trigonal AlSiCN (space group P3m1, No. 156), (11-20)-plane biaxial strain: +1.5% | DFT-PBEsol | lowest ω_opt(Γ) (< 0 if imaginary): 239.5 cm-1 | Tr(κ_L)/3 at room temperature: 240.6 W/mK | κ_L (⊥ c, 300 K): 270.5 W/mK | c-axis lattice thermal conductivity at room temperature: 180.9 W/mK | directionally averaged lattice thermal conductivity at room temperature without isotope scattering: 247.3 W/mK
orthorhombic AcLuTe3 (space group Cmcm, No. 63) | hybrid DFT (HSE06) | theoretical density: 7.581 g/cm³ | mean distance to the closest neighbouring atom: 3.059 Å | a-axis lattice constant: 4.430 Å | lattice parameter b: 14.22 Å | c-axis lattice parameter: 10.91 Å | mean distance between the tellurium site and the 2 closest atoms: 3.020 Å
cubic rhenium trioxide, +1.5% uniaxial strain parallel to [111] | WC | density of states within about 0.2 eV of the Fermi energy: 0.222 states/eV per atom | average electron speed at the Fermi level: 8.652 10⁵ m/s | E(ε) − E(0): 1.810 meV/atom | uniaxial normal stress (compression negative): 2.914 GPa
rhombohedral LaCo2Al (space group R-3m, No. 166) | mBEEF | density of states within about 0.2 eV of the Fermi energy: 0.656 states/eV per atom | average electron speed at the Fermi level: 3.683 10⁵ m/s | spin polarisation of the electronic states near the Fermi level: -1.69 % | max. atomic spin moment m_s: 1.532 Bohr magnetons
trigonal SnBi4Se7 (space group P-3m1, No. 164) | rVV10 | V/N: 29.7 Å³ per atom
tetragonal BaGa2Te4 (space group P4/nbm, No. 125) | DFT (r2SCAN) | computed VBM–CBM gap: 0.89 eV
tetragonal RuCd2 (space group I4/mcm, No. 140), constrained to the RuSn2 lattice | r2SCAN+D3(BJ) | density of states within about 0.4 eV of the Fermi energy: 0.682 states/eV per atom
cubic Na3AsSe4 (space group I-43m, No. 217) | mBJ | orientationally averaged effective hole mass (harmonic average): 0.976 m_0